Formula & Symmetry & Case & Theory & Remark & Result \\
\hline
YPt5Al2 & I4/mmm & - & r2SCAN+SOC & - & density of states within about 0.2 eV of the Fermi level 0.212 states/eV per atom \\
Pt2Ni8Ga & C2/m & (100) surface, 12.3 Å film & mTASK & - & density of states within about 0.2 eV of the Fermi level 0.855 states/eV per atom; spin polarisation near the Fermi level -65.53 %; largest spin moment on one atom 0.853 μB \\
RhAg8 & I4/mmm & (001) surface, 4.1 Å film & DFT-HSE06 & doubtful & density of states within about 0.2 eV of the Fermi level 0.377 states/eV per atom \\
cubic PdAl$_2$ & Fm-3m & (110) face, 18.7 Å film & DFT (LDA) & - & density of states within about 0.2 eV of the Fermi level 0.390 states/eV per atom \\
tetragonal V$_7$Si & I4/mmm & - & DFT-PBEsol & - & density of states within about 0.2 eV of the Fermi level 1.354 states/eV per atom; shear modulus (Hill average) 55.79 GPa; Young's modulus (Hill average) 153.1 GPa; elastic constant C11 281.7 GPa; elastic constant C12 157.3 GPa; elastic constant C13 159.4 GPa \\
triclinic HfZr$_4$N & P-1 & (110) face, 11.1 Å film & DFT-HSE06 & - & density of states within about 0.2 eV of the Fermi level 0.620 states/eV per atom \\
trigonal Ti$_2$AgAl$_3$ & P3m1 & - & DFT-r2SCAN & - & density of states within about 0.2 eV of the Fermi level 0.637 states/eV per atom \\
tetragonal CaPtGeSi$_2$ & I4mm & (100) face, 10.7 Å film & DFT-HSE06 & - & density of states within about 0.2 eV of the Fermi level 0.277 states/eV per atom \\
rhombohedral Ir$_3$Sn$_4$ & R-3m & (10-11) face, 7.1 Å film & optPBE-vdW & doubtful & density of states within about 0.2 eV of the Fermi level 0.463 states/eV per atom \\
CoPtCu & P4mm & (110) surface, 3.8 Å film & WC & - & density of states within about 0.2 eV of the Fermi level 0.828 states/eV per atom; spin polarisation near the Fermi level -58.00 %; largest spin moment on one atom 2.026 μB \\
tetragonal CrFe$_5$Al$_4$ & P4/mmm & (110) face, 8.0 Å film & DFT-r2SCAN & doubtful & density of states within about 0.2 eV of the Fermi level 0.539 states/eV per atom; spin polarisation near the Fermi level -33.52 %; largest spin moment on one atom 3.748 μB \\
tetragonal Ir$_4$Rh$_4$Ni & I4/mmm & - & r2SCAN+rVV10 & - & density of states within about 0.2 eV of the Fermi level 1.185 states/eV per atom \\
Zr3Pt3ZnAl2 & Amm2 & - & HSEsol+SOC & - & density of states within about 0.2 eV of the Fermi level 0.398 states/eV per atom \\
PdNiSb & F-43m & - & DFT-PBEsol & - & density of states within about 0.2 eV of the Fermi level 0.633 states/eV per atom; mean Fermi velocity 6.781 10⁵ m/s; shear modulus (Hill average) 18.17 GPa; Young's modulus (Hill average) 52.34 GPa; elastic constant C11 177.8 GPa; elastic constant C12 128.7 GPa \\
tetragonal Ti$_2$PtSi$_2$ & P4/mbm & (100) face, 9.3 Å film & MGGAC & - & density of states within about 0.2 eV of the Fermi level 0.709 states/eV per atom \\
GdNi4As2 & P42/mnm & (100) surface, 7.2 Å film & BEEF-vdW & - & density of states within about 0.2 eV of the Fermi level 1.062 states/eV per atom; spin polarisation near the Fermi level -6.52 %; largest spin moment on one atom 6.758 μB \\